crystal & case & functional & remark & ¹¹⁵In quadrupole coupling C_Q (eQV_zz/h) [MHz] \\
\hline
amorphous In-Ga-Zn-O (In:Ga:Zn = 5:1:3) & In atom (bonded to 6 O; 3.55 Å from the defect) at an O vacancy holding one H (charge -1; as H on metal; the missing O was bonded to 2 In, 1 Ga and 1 Zn; nearest metals Ga at 1.8 Å, In at 2.1 Å, In at 2.2 Å, Zn at 2.2 Å and In at 3.5 Å) & LAK on r²SCAN geometries & such values missed their lab check, which had only other elements; a learned potential made the glass; it may ionize in a larger cell; metals trap two of the electrons, and in HSE06 such forms are almost never as stable as charge +1 & -103 \\
amorphous In-Ga-Zn-O (In:Ga:Zn = 1:3:6) & In atom (bonded to 5 O and 1 H; to 6 O without the defect; 1.95 Å from the defect) at an O vacancy holding two H (charge 0; as two H on metals; the missing O was bonded to 3 In and 1 Zn; nearest metals Zn at 2.3 Å, In at 2.3 Å, In at 2.4 Å, In at 2.5 Å and In at 3.0 Å) & HSE06 on r²SCAN geometries & such values missed their lab check, which had only other elements; a learned potential made the glass & 254 \\